First-principles data

## Na$_{4}$ZnAs$_{2}$ [R-3m], biaxially strained by -1.6% in the (0001) plane
hybrid DFT (HSE06) results
strain component in the direction normal to (0001): 0.488 %

## CsErS$_{2}$ [R-3m], biaxially strained by +1.2% in the (0001) plane
DFT (PBEsol) results
strain component in the direction normal to (0001): -0.716 %

## Ba$_{2}$IrCu [R3m], biaxially strained by -0.75% in the (0001) plane
DFT (r2SCAN) results
strain component in the direction normal to (0001): 0.256 %

## TiPt$_{2}$S$_{2}$Se$_{4}$ [P3m1], biaxially strained by -1% in the (0001) plane
r2SCAN+D3(BJ) results
strain component in the direction normal to (0001): 1.639 %

## Rb$_{3}$NbSeTe$_{3}$ [R3m], biaxially strained by +1.2% in the (0001) plane
DFT (r2SCAN) results
strain component in the direction normal to (0001): -0.766 %

## TaSe2 [R-3m], +2% biaxial strain in the (0001) plane
r2SCAN+D3(BJ) results
strain component in the direction normal to (0001): -0.820 %

## ordered Sn$_{0.125}$Si$_{0.875}$ [R3], biaxially strained by +1.5% in the (0001) plane
DFT (r2SCAN) results
strain component in the direction normal to (0001): -1.078 %

## MnS$_{2}$ [R-3m], biaxially strained by +2.4% in the (0001) plane
r2SCAN+rVV10 results
strain component in the direction normal to (0001): -1.342 %

## bulk Janus 3R-MoSSe, biaxially strained by +1.5% in the (0001) plane
r2SCAN+D3(BJ) results
strain component in the direction normal to (0001): -0.855 %

## HfMoS$_{3}$Te [P3m1], biaxially strained by +1.6% in the (0001) plane
r2SCAN+rVV10 results
strain component in the direction normal to (0001): -0.696 %

## beta-Si3N4 [P63/m], +1.5% biaxial strain in the (0001) plane
DFT (r2SCAN) results
strain component in the direction normal to (0001): -0.545 %

## NaCsSeF6 [#149], +2% biaxial strain parallel to (0001)
DFT (r2SCAN) results
strain component in the direction normal to (0001): -2.142 %

## MoRu$_{4}$Co [R3], biaxially strained by +0.8% in the (0001) plane
DFT (r2SCAN) results
strain component in the direction normal to (0001): -0.569 %

## Ga3P2As [P3m1], +1.5% biaxial strain in the (0001) plane
DFT (r2SCAN) results
strain component in the direction normal to (0001): -0.615 %

## In$_{5}$NP$_{2}$As$_{2}$ [R3m], biaxially strained by -0.8% in the (0001) plane
DFT (r2SCAN) results
strain component in the direction normal to (0001): 0.474 %

## ordered In$_{0.375}$Ga$_{0.625}$P$_{0.25}$As$_{0.75}$ [R3m], biaxially strained by +1.6% in the (0001) plane
DFT (r2SCAN) results
strain component in the direction normal to (0001): -0.755 %

## Zr$_{3}$S$_{3}$Se$_{2}$Te [P3m1], biaxially strained by -2.4% in the (0001) plane
r2SCAN+D3(BJ) results
strain component in the direction normal to (0001): 1.220 %

## ordered Ga$_{0.75}$Al$_{0.25}$N [P3m1], biaxially strained by -2.4% in the (0001) plane
DFT (r2SCAN) results
strain component in the direction normal to (0001): 1.138 %

## ZrPt$_{2}$S$_{2}$Te$_{4}$ [P3m1], biaxially strained by +0.75% in the (0001) plane
r2SCAN+rVV10 results
strain component in the direction normal to (0001): -0.971 %

## AlZn3 [R-3m], +1.5% biaxial strain in the (0001) plane
DFT (r2SCAN) results
remark: doubtful: the k-mesh, or the interpolation on it, may be too coarse
strain component in the direction normal to (0001): -1.601 %

## ordered Cd$_{0.2}$Zn$_{0.8}$Se [R3m], biaxially strained by -2.25% in the (0001) plane
hybrid DFT (HSE06) results
strain component in the direction normal to (0001): 1.495 %

## SrZrN$_{2}$ [R-3m], biaxially strained by +2.4% in the (0001) plane
hybrid DFT (HSE06) results
strain component in the direction normal to (0001): -0.952 %

## In2Ga3As4Sb [R3m], +2% biaxial strain in the (0001) plane
DFT (r2SCAN) results
strain component in the direction normal to (0001): -0.968 %

## Ag$_{5}$Sn [P-62m], biaxially strained by +1% in the (0001) plane
DFT (r2SCAN) results
strain component in the direction normal to (0001): -0.813 %